HgZn2S2Se (No. 156) by DFT-PBE => harmonic mean of the directional hole effective masses 0.217 m_e
AgGaSSe (Cc) by DFT-PBEsol => harmonic mean of the directional hole effective masses 0.211 m_e